| formula | symmetry | functional | nearest neighbours (Cs–F) [Å] | nearest neighbours (Cs–Cl) [Å] |
|---|---|---|---|---|
| Cs5ClF4 | C2/m, no. 12 | r2SCAN+rVV10 | 2.92 | 3.28 |